PtS(101) (P4_2/mmc)/InGaN2(110) (Pmc2_1) [wurtzite (10-10)] was studied in r2SCAN+rVV10, where its separation work equals 1.61 J/m2, its shortest nearest-neighbor distance across the interface equals 1.71 Å and its interface dipole (ID) equals 1.25 eV.